orthorhombic Au5Ag6Sn (Immm, #71) / PET-MAD-S 1.6 (machine-learned potential) / bulk modulus B 100 GPa